Calculated properties

According to SevenNet-0+D3(BJ) (machine-learned potential), Mg2Zn2SiGeO8 (Cm) has an average volume per atom of 11.4 Å³ per atom.
At the DFT (PBEsol) level, FeTi2Si2 (P4/mbm) shows an average volume per atom of 13.5 Å³ per atom.